Computed values

r2SCAN meta-GGA run on HfTiSnO6 [P42nm], temperature: 300 K finished: lattice thermal conductivity within one 100 nm grain (a) = 5.5 W/(m K), lattice thermal conductivity within one 100 nm grain (b) = 5.5 W/(m K), lattice thermal conductivity within one 100 nm grain (c) = 4.8 W/(m K)
r2SCAN meta-GGA run on KYO2 [R-3m], at 300 K finished: lattice thermal conductivity within one 100 nm grain (a) = 8.2 W/(m K), lattice thermal conductivity within one 100 nm grain (b) = 8.2 W/(m K), lattice thermal conductivity within one 100 nm grain (c) = 3.1 W/(m K)
r2SCAN+rVV10 run on RbCuCl3 [C2/c], at 300 K finished: lattice thermal conductivity within one 100 nm grain (a) = 0.49 W/(m K), lattice thermal conductivity within one 100 nm grain (b) = 0.43 W/(m K), lattice thermal conductivity within one 100 nm grain (c) = 0.69 W/(m K)
r2SCAN meta-GGA run on LiCuVO4 [Imma], temperature: 300 K finished: lattice thermal conductivity within one 100 nm grain (a) = 5.3 W/(m K), lattice thermal conductivity within one 100 nm grain (b) = 4.1 W/(m K), lattice thermal conductivity within one 100 nm grain (c) = 1.5 W/(m K)
r2SCAN+rVV10 run on SrYAgSe3 [P21/m], at 300 K finished: lattice thermal conductivity within one 100 nm grain (a) = 0.93 W/(m K), lattice thermal conductivity within one 100 nm grain (b) = 1.5 W/(m K), lattice thermal conductivity within one 100 nm grain (c) = 0.77 W/(m K)
r2SCAN meta-GGA run on ZrGeO4 [I41/amd], temperature: 300 K finished: lattice thermal conductivity within one 100 nm grain (a) = 8.8 W/(m K), lattice thermal conductivity within one 100 nm grain (b) = 8.8 W/(m K), lattice thermal conductivity within one 100 nm grain (c) = 11 W/(m K)
r2SCAN meta-GGA run on VN [I41md], temperature: 300 K finished: lattice thermal conductivity within one 100 nm grain (a) = 69 W/(m K), lattice thermal conductivity within one 100 nm grain (b) = 69 W/(m K), lattice thermal conductivity within one 100 nm grain (c) = 44 W/(m K)
r2SCAN+rVV10 run on Ge8Se7S [P-1], at 300 K finished: lattice thermal conductivity within one 100 nm grain (a) = 4.2 W/(m K), lattice thermal conductivity within one 100 nm grain (b) = 4.2 W/(m K), lattice thermal conductivity within one 100 nm grain (c) = 1.3 W/(m K)
r2SCAN meta-GGA run on EuIr4In2Ge4 [I-42m], temperature: 600 K finished: lattice thermal conductivity within one 100 nm grain (a) = 1.4 W/(m K), lattice thermal conductivity within one 100 nm grain (b) = 1.4 W/(m K), lattice thermal conductivity within one 100 nm grain (c) = 1.3 W/(m K)
r2SCAN+rVV10 run on Ba2Mg2P3 [C2/m], temperature: 300 K finished: lattice thermal conductivity within one 100 nm grain (a) = 1.6 W/(m K), lattice thermal conductivity within one 100 nm grain (b) = 2.9 W/(m K), lattice thermal conductivity within one 100 nm grain (c) = 1.5 W/(m K)
r2SCAN meta-GGA run on ordered CdGeAs0.5P1.5 [C2], temperature: 300 K finished: lattice thermal conductivity within one 100 nm grain (a) = 3.4 W/(m K), lattice thermal conductivity within one 100 nm grain (b) = 3.7 W/(m K), lattice thermal conductivity within one 100 nm grain (c) = 3.8 W/(m K)
r2SCAN meta-GGA run on Ca2NbO3N [Cmc21], temperature: 600 K finished: lattice thermal conductivity within one 100 nm grain (a) = 2.7 W/(m K), lattice thermal conductivity within one 100 nm grain (b) = 3.1 W/(m K), lattice thermal conductivity within one 100 nm grain (c) = 3.9 W/(m K)
r2SCAN+rVV10 run on Tl2Hg3S4 [C2/c], temperature: 300 K finished: lattice thermal conductivity within one 100 nm grain (a) = 0.45 W/(m K), lattice thermal conductivity within one 100 nm grain (b) = 0.53 W/(m K), lattice thermal conductivity within one 100 nm grain (c) = 0.39 W/(m K)
r2SCAN meta-GGA run on KNaO [P4/nmm], at 300 K finished: lattice thermal conductivity within one 100 nm grain (a) = 2.3 W/(m K), lattice thermal conductivity within one 100 nm grain (b) = 2.3 W/(m K), lattice thermal conductivity within one 100 nm grain (c) = 1.3 W/(m K)
r2SCAN meta-GGA run on Tb2Ti2O5S2 [I4/mmm], temperature: 600 K finished: lattice thermal conductivity within one 100 nm grain (a) = 3.7 W/(m K), lattice thermal conductivity within one 100 nm grain (b) = 3.7 W/(m K), lattice thermal conductivity within one 100 nm grain (c) = 1.3 W/(m K)
r2SCAN+rVV10 run on Ba2ScAlTe5 [Cmc21], temperature: 600 K finished: lattice thermal conductivity within one 100 nm grain (a) = 1.1 W/(m K), lattice thermal conductivity within one 100 nm grain (b) = 0.31 W/(m K), lattice thermal conductivity within one 100 nm grain (c) = 0.45 W/(m K)